DFT results

[r2SCAN + a Boltzmann size-effect model] Ag3Pt (space group Pm-3m), (110) top surface, current along [001], single crystal with fully diffuse surfaces (remark: not checked against measurements; its bulk resistivity comes from a calculation that missed its lab check): electrical resistivity at T = 295 K for a square cross-section interconnect line with 5 nm width = 25.3 μΩ-cm, electrical resistivity at T = 295 K for a square cross-section interconnect line with 10 nm width = 13.9 μΩ-cm, electrical resistivity at T = 295 K for a square cross-section interconnect line with 20 nm width = 8.09 μΩ-cm
[r2SCAN + a Boltzmann size-effect model] CsCl-type ruthenium monosilicide (space group Pm-3m), (110) top surface, current in that plane and perpendicular to [001], single crystal with fully diffuse surfaces (remark: not checked against measurements; its bulk resistivity comes from a calculation that missed its lab check): electrical resistivity at T = 295 K for a square cross-section interconnect line with 5 nm width = 41.1 μΩ-cm, electrical resistivity at T = 295 K for a square cross-section interconnect line with 10 nm width = 22.9 μΩ-cm, electrical resistivity at T = 295 K for a square cross-section interconnect line with 20 nm width = 13.6 μΩ-cm
[r2SCAN + a Boltzmann size-effect model] Al6Re (space group Cmcm), (110) top surface, current along [1-10], single crystal with fully diffuse surfaces (remark: not checked against measurements; its bulk resistivity comes from a calculation that missed its lab check): electrical resistivity at T = 295 K for a square cross-section interconnect line with 5 nm width = 158 μΩ-cm, electrical resistivity at T = 295 K for a square cross-section interconnect line with 10 nm width = 110 μΩ-cm, electrical resistivity at T = 295 K for a square cross-section interconnect line with 20 nm width = 86.4 μΩ-cm
[r2SCAN + a Boltzmann size-effect model] palladium silicide (space group P-62m), (10-10) top surface, current along [0001], single crystal with fully diffuse surfaces (remark: not checked against measurements; its bulk resistivity comes from a calculation that missed its lab check; the phonons aren't converged): electrical resistivity at T = 295 K for a square cross-section interconnect line with 5 nm width = 44.0 μΩ-cm, electrical resistivity at T = 295 K for a square cross-section interconnect line with 10 nm width = 31.2 μΩ-cm, electrical resistivity at T = 295 K for a square cross-section interconnect line with 20 nm width = 24.5 μΩ-cm
[r2SCAN + a Boltzmann size-effect model] LiNi2Si (space group Fm-3m), (110) top surface, current along [1-10], single crystal with fully diffuse surfaces (remark: not checked against measurements; its bulk resistivity comes from a calculation that missed its lab check): electrical resistivity at T = 295 K for a square cross-section interconnect line with 5 nm width = 20.7 μΩ-cm, electrical resistivity at T = 295 K for a square cross-section interconnect line with 10 nm width = 13.6 μΩ-cm, electrical resistivity at T = 295 K for a square cross-section interconnect line with 20 nm width = 9.95 μΩ-cm
[r2SCAN + a Boltzmann size-effect model] MgIn (space group P4/mmm), averaged over orientations, single crystal with fully diffuse surfaces (remark: not checked against measurements; its bulk resistivity comes from a calculation that missed its lab check): electrical resistivity at T = 295 K for a square cross-section interconnect line with 5 nm width = 22.1 μΩ-cm, electrical resistivity at T = 295 K for a square cross-section interconnect line with 10 nm width = 13.7 μΩ-cm, electrical resistivity at T = 295 K for a square cross-section interconnect line with 20 nm width = 9.40 μΩ-cm, electrical resistivity at T = 295 K for a square cross-section interconnect line with 50 nm width = 6.86 μΩ-cm
[r2SCAN + a Boltzmann size-effect model] AgCa (space group Cmcm), (100) top surface, current in that plane and perpendicular to [001], single crystal with fully diffuse surfaces (remark: not checked against measurements; its bulk resistivity comes from a calculation that missed its lab check): electrical resistivity at T = 295 K for a square cross-section interconnect line with 5 nm width = 48.8 μΩ-cm, electrical resistivity at T = 295 K for a square cross-section interconnect line with 10 nm width = 31.4 μΩ-cm, electrical resistivity at T = 295 K for a square cross-section interconnect line with 20 nm width = 22.2 μΩ-cm
[r2SCAN + a Boltzmann size-effect model] InRuSc2 (space group P4/mmm), (100) top surface, current along [010], single crystal with fully diffuse surfaces (remark: not checked against measurements; its bulk resistivity comes from a calculation that missed its lab check): electrical resistivity at T = 295 K for a square cross-section interconnect line with 5 nm width = 36.8 μΩ-cm, electrical resistivity at T = 295 K for a square cross-section interconnect line with 10 nm width = 28.3 μΩ-cm, electrical resistivity at T = 295 K for a square cross-section interconnect line with 20 nm width = 23.4 μΩ-cm
[r2SCAN + a Boltzmann size-effect model] B2 PdAl (space group Pm-3m), (111) top surface, current in that plane and perpendicular to [10-1], single crystal with fully diffuse surfaces (remark: not checked against measurements; its bulk resistivity comes from a calculation that missed its lab check): electrical resistivity at T = 295 K for a square cross-section interconnect line with 5 nm width = 23.5 μΩ-cm, electrical resistivity at T = 295 K for a square cross-section interconnect line with 10 nm width = 15.6 μΩ-cm, electrical resistivity at T = 295 K for a square cross-section interconnect line with 20 nm width = 11.5 μΩ-cm
[r2SCAN + a Boltzmann size-effect model] CrB-type VB (space group Cmcm), (010) top surface, current along [001], single crystal with fully diffuse surfaces (remark: not checked against measurements; its bulk resistivity comes from a calculation that missed its lab check): electrical resistivity at T = 295 K for a square cross-section interconnect line with 5 nm width = 31.3 μΩ-cm, electrical resistivity at T = 295 K for a square cross-section interconnect line with 10 nm width = 20.2 μΩ-cm, electrical resistivity at T = 295 K for a square cross-section interconnect line with 20 nm width = 14.4 μΩ-cm
[r2SCAN + a Boltzmann size-effect model] YPd2Si2 (space group I4/mmm), (110) top surface, current along [1-11], single crystal with fully diffuse surfaces (remark: not checked against measurements; its bulk resistivity comes from a calculation that missed its lab check): electrical resistivity at T = 295 K for a square cross-section interconnect line with 5 nm width = 28.5 μΩ-cm, electrical resistivity at T = 295 K for a square cross-section interconnect line with 10 nm width = 19.8 μΩ-cm, electrical resistivity at T = 295 K for a square cross-section interconnect line with 20 nm width = 15.6 μΩ-cm
[r2SCAN + a Boltzmann size-effect model] fcc aluminum, (001) top surface, current along [110], single crystal with fully diffuse surfaces (remark: not checked against measurements): electrical resistivity at T = 295 K for a square cross-section interconnect line with 5 nm width = 13.1 μΩ-cm, electrical resistivity at T = 295 K for a square cross-section interconnect line with 10 nm width = 7.59 μΩ-cm, electrical resistivity at T = 295 K for a square cross-section interconnect line with 20 nm width = 4.80 μΩ-cm
[r2SCAN + a Boltzmann size-effect model] PdY (space group Cmcm), (001) top surface, current in that plane and perpendicular to [100], single crystal with fully diffuse surfaces (remark: not checked against measurements; its bulk resistivity comes from a calculation that missed its lab check): electrical resistivity at T = 295 K for a square cross-section interconnect line with 5 nm width = 87.4 μΩ-cm, electrical resistivity at T = 295 K for a square cross-section interconnect line with 10 nm width = 55.7 μΩ-cm, electrical resistivity at T = 295 K for a square cross-section interconnect line with 20 nm width = 40.1 μΩ-cm
[r2SCAN + a Boltzmann size-effect model] rhodium monoboride (space group P6_3/mmc), (0001) top surface, current in that plane and perpendicular to [11-20], single crystal with fully diffuse surfaces (remark: not checked against measurements; its bulk resistivity comes from a calculation that missed its lab check): electrical resistivity at T = 295 K for a square cross-section interconnect line with 5 nm width = 51.6 μΩ-cm, electrical resistivity at T = 295 K for a square cross-section interconnect line with 10 nm width = 30.3 μΩ-cm, electrical resistivity at T = 295 K for a square cross-section interconnect line with 20 nm width = 19.4 μΩ-cm
[r2SCAN + a Boltzmann size-effect model] LuRu (space group Pm-3m), (110) top surface, current along [001], single crystal with fully diffuse surfaces (remark: not checked against measurements; its bulk resistivity comes from a calculation that missed its lab check): electrical resistivity at T = 295 K for a square cross-section interconnect line with 5 nm width = 16.9 μΩ-cm, electrical resistivity at T = 295 K for a square cross-section interconnect line with 10 nm width = 11.9 μΩ-cm, electrical resistivity at T = 295 K for a square cross-section interconnect line with 20 nm width = 9.36 μΩ-cm
[r2SCAN + a Boltzmann size-effect model] CrB-type nickel monoboride, (011) top surface, current in that plane and perpendicular to [100], single crystal with fully diffuse surfaces (remark: not checked against measurements; its bulk resistivity comes from a calculation that missed its lab check): electrical resistivity at T = 295 K for a square cross-section interconnect line with 5 nm width = 30.5 μΩ-cm, electrical resistivity at T = 295 K for a square cross-section interconnect line with 10 nm width = 19.7 μΩ-cm, electrical resistivity at T = 295 K for a square cross-section interconnect line with 20 nm width = 14.3 μΩ-cm
[r2SCAN + a Boltzmann size-effect model] C54 titanium digermanide, (110) top surface, current in that plane and perpendicular to [1-10], single crystal with fully diffuse surfaces, with a the shortest axis and c the longest (remark: not checked against measurements; its bulk resistivity comes from a calculation that missed its lab check): electrical resistivity at T = 295 K for a square cross-section interconnect line with 5 nm width = 42.0 μΩ-cm, electrical resistivity at T = 295 K for a square cross-section interconnect line with 10 nm width = 27.5 μΩ-cm, electrical resistivity at T = 295 K for a square cross-section interconnect line with 20 nm width = 20.2 μΩ-cm
[PBEsol + a Boltzmann size-effect model] C15 Al2Ca (space group Fd-3m), averaged over orientations, single crystal with fully diffuse surfaces (remark: not checked against measurements; its bulk resistivity comes from a calculation that missed its lab check): electrical resistivity at T = 295 K for a square cross-section interconnect line with 5 nm width = 32.2 μΩ-cm, electrical resistivity at T = 295 K for a square cross-section interconnect line with 10 nm width = 21.0 μΩ-cm, electrical resistivity at T = 295 K for a square cross-section interconnect line with 20 nm width = 15.3 μΩ-cm, electrical resistivity at T = 295 K for a square cross-section interconnect line with 50 nm width = 12.1 μΩ-cm
[RPBE + a Boltzmann size-effect model] CoSn-type InNi, averaged over orientations, single crystal with fully diffuse surfaces (remark: not checked against measurements; its bulk resistivity comes from a calculation that missed its lab check): electrical resistivity at T = 295 K for a square cross-section interconnect line with 5 nm width = 76.8 μΩ-cm, electrical resistivity at T = 295 K for a square cross-section interconnect line with 10 nm width = 48.9 μΩ-cm, electrical resistivity at T = 295 K for a square cross-section interconnect line with 20 nm width = 34.4 μΩ-cm, electrical resistivity at T = 295 K for a square cross-section interconnect line with 50 nm width = 25.5 μΩ-cm
[r2SCAN + a Boltzmann size-effect model] Li (space group Im-3m), averaged over orientations, single crystal with fully diffuse surfaces (remark: not checked against measurements): electrical resistivity at T = 295 K for a square cross-section interconnect line with 5 nm width = 30.7 μΩ-cm, electrical resistivity at T = 295 K for a square cross-section interconnect line with 10 nm width = 20.6 μΩ-cm, electrical resistivity at T = 295 K for a square cross-section interconnect line with 20 nm width = 15.3 μΩ-cm, electrical resistivity at T = 295 K for a square cross-section interconnect line with 50 nm width = 12.0 μΩ-cm
[r2SCAN + a Boltzmann size-effect model] niobium (space group Im-3m), (111) top surface, current along [10-1], single crystal with fully diffuse surfaces (remark: not checked against measurements; the phonons aren't converged): electrical resistivity at T = 295 K for a square cross-section interconnect line with 5 nm width = 27.2 μΩ-cm, electrical resistivity at T = 295 K for a square cross-section interconnect line with 10 nm width = 23.2 μΩ-cm, electrical resistivity at T = 295 K for a square cross-section interconnect line with 20 nm width = 21.3 μΩ-cm
[r2SCAN + a Boltzmann size-effect model] MgAl2 (space group I41/amd), (111) top surface, current in that plane and perpendicular to [1-10], single crystal with fully diffuse surfaces (remark: not checked against measurements; its bulk resistivity comes from a calculation that missed its lab check): electrical resistivity at T = 295 K for a square cross-section interconnect line with 5 nm width = 24.9 μΩ-cm, electrical resistivity at T = 295 K for a square cross-section interconnect line with 10 nm width = 15.5 μΩ-cm, electrical resistivity at T = 295 K for a square cross-section interconnect line with 20 nm width = 10.8 μΩ-cm
[PBEsol + a Boltzmann size-effect model] hcp Ca (space group P63/mmc), averaged over orientations, single crystal with fully diffuse surfaces (remark: not checked against measurements): electrical resistivity at T = 295 K for a square cross-section interconnect line with 5 nm width = 54.4 μΩ-cm, electrical resistivity at T = 295 K for a square cross-section interconnect line with 10 nm width = 31.8 μΩ-cm, electrical resistivity at T = 295 K for a square cross-section interconnect line with 20 nm width = 20.1 μΩ-cm, electrical resistivity at T = 295 K for a square cross-section interconnect line with 50 nm width = 13.0 μΩ-cm
[PBEsol + a Boltzmann size-effect model] SrAg2Si2 (space group I4/mmm), averaged over orientations, single crystal with fully diffuse surfaces (remark: not checked against measurements; its bulk resistivity comes from a calculation that missed its lab check): electrical resistivity at T = 295 K for a square cross-section interconnect line with 5 nm width = 39.3 μΩ-cm, electrical resistivity at T = 295 K for a square cross-section interconnect line with 10 nm width = 24.4 μΩ-cm, electrical resistivity at T = 295 K for a square cross-section interconnect line with 20 nm width = 16.7 μΩ-cm, electrical resistivity at T = 295 K for a square cross-section interconnect line with 50 nm width = 12.2 μΩ-cm
[PBEsol + a Boltzmann size-effect model] AuInLi2 (space group F-43m), averaged over orientations, single crystal with fully diffuse surfaces (remark: not checked against measurements; its bulk resistivity comes from a calculation that missed its lab check): electrical resistivity at T = 295 K for a square cross-section interconnect line with 5 nm width = 27.3 μΩ-cm, electrical resistivity at T = 295 K for a square cross-section interconnect line with 10 nm width = 17.9 μΩ-cm, electrical resistivity at T = 295 K for a square cross-section interconnect line with 20 nm width = 13.1 μΩ-cm, electrical resistivity at T = 295 K for a square cross-section interconnect line with 50 nm width = 10.3 μΩ-cm
[r2SCAN + a Boltzmann size-effect model] γ-TiAl (space group P4/mmm), averaged over orientations, single crystal with fully diffuse surfaces (remark: not checked against measurements; its bulk resistivity comes from a calculation that missed its lab check): electrical resistivity at T = 295 K for a square cross-section interconnect line with 5 nm width = 36.5 μΩ-cm, electrical resistivity at T = 295 K for a square cross-section interconnect line with 10 nm width = 26.8 μΩ-cm, electrical resistivity at T = 295 K for a square cross-section interconnect line with 20 nm width = 21.9 μΩ-cm, electrical resistivity at T = 295 K for a square cross-section interconnect line with 50 nm width = 19.1 μΩ-cm
[r2SCAN + a Boltzmann size-effect model] YCu2Si2 (space group I4/mmm), (110) top surface, current in that plane and perpendicular to [1-10], single crystal with fully diffuse surfaces (remark: not checked against measurements; its bulk resistivity comes from a calculation that missed its lab check): electrical resistivity at T = 295 K for a square cross-section interconnect line with 5 nm width = 36.2 μΩ-cm, electrical resistivity at T = 295 K for a square cross-section interconnect line with 10 nm width = 23.1 μΩ-cm, electrical resistivity at T = 295 K for a square cross-section interconnect line with 20 nm width = 16.2 μΩ-cm
[r2SCAN + a Boltzmann size-effect model] B2CoMo2 (space group Immm), (010) top surface, current along [100], single crystal with fully diffuse surfaces (remark: not checked against measurements; its bulk resistivity comes from a calculation that missed its lab check): electrical resistivity at T = 295 K for a square cross-section interconnect line with 5 nm width = 40.1 μΩ-cm, electrical resistivity at T = 295 K for a square cross-section interconnect line with 10 nm width = 30.0 μΩ-cm, electrical resistivity at T = 295 K for a square cross-section interconnect line with 20 nm width = 25.0 μΩ-cm
[r2SCAN + a Boltzmann size-effect model] V3B4 (space group Immm), (110) top surface, current in that plane and perpendicular to [1-10], single crystal with fully diffuse surfaces (remark: not checked against measurements; its bulk resistivity comes from a calculation that missed its lab check): electrical resistivity at T = 295 K for a square cross-section interconnect line with 5 nm width = 28.9 μΩ-cm, electrical resistivity at T = 295 K for a square cross-section interconnect line with 10 nm width = 19.6 μΩ-cm, electrical resistivity at T = 295 K for a square cross-section interconnect line with 20 nm width = 14.8 μΩ-cm
[r2SCAN + a Boltzmann size-effect model] Pt2Mo-type Ni2V, (011) top surface, current in that plane and perpendicular to [100], single crystal with fully diffuse surfaces (remark: not checked against measurements; its bulk resistivity comes from a calculation that missed its lab check): electrical resistivity at T = 295 K for a square cross-section interconnect line with 5 nm width = 86.9 μΩ-cm, electrical resistivity at T = 295 K for a square cross-section interconnect line with 10 nm width = 61.6 μΩ-cm, electrical resistivity at T = 295 K for a square cross-section interconnect line with 20 nm width = 49.2 μΩ-cm
[r2SCAN + a Boltzmann size-effect model] L1₁-ordered CuPt, (0001) top surface, current in that plane and perpendicular to [11-20], single crystal with fully diffuse surfaces (remark: not checked against measurements; its bulk resistivity comes from a calculation that missed its lab check): electrical resistivity at T = 295 K for a square cross-section interconnect line with 5 nm width = 14.4 μΩ-cm, electrical resistivity at T = 295 K for a square cross-section interconnect line with 10 nm width = 8.66 μΩ-cm, electrical resistivity at T = 295 K for a square cross-section interconnect line with 20 nm width = 5.73 μΩ-cm
[r2SCAN + a Boltzmann size-effect model] ZrCo2Si2 (space group I4/mmm), (101) top surface, current in that plane and perpendicular to [010], single crystal with fully diffuse surfaces (remark: not checked against measurements; its bulk resistivity comes from a calculation that missed its lab check): electrical resistivity at T = 295 K for a square cross-section interconnect line with 5 nm width = 24.9 μΩ-cm, electrical resistivity at T = 295 K for a square cross-section interconnect line with 10 nm width = 16.6 μΩ-cm, electrical resistivity at T = 295 K for a square cross-section interconnect line with 20 nm width = 12.6 μΩ-cm